DFT results

Task: estimate the PBEsol result for orthorhombic Ag5 Au1 Cu10 (Immm).
Answer: ΔHf 0.1 eV/atom

Task: estimate the HSE06 result for iodine on the bromine site (next to 2 Lu) in a sheet of Br2 Lu1 S2 Sc1 (substitution level 1/12) (remark: doubtful).
Answer: E_vac − E_CBM 4.0 eV